Calculated properties

Au₃Co₃Fe₂ (Pmmm)
functional: DFT-PBE
ΔHf: 0.14 eV atom⁻¹